Calculated properties

## intermetallic Mn6NiZnSn (P3m1, no. 156)
r2SCAN results
calculated bandgap: 0.00 eV

## K6BeMoO3F8 (P3m1, no. 156)
r2SCAN results
calculated bandgap: 4.52 eV

## Ca2Co15Br2 (calcium cobalt bromide) (P-3, no. 147)
r2SCAN results
calculated bandgap: 0.00 eV

## BaFe2O4 (barium monoferrite) (P6322, no. 182)
r2SCAN results
calculated bandgap: 2.81 eV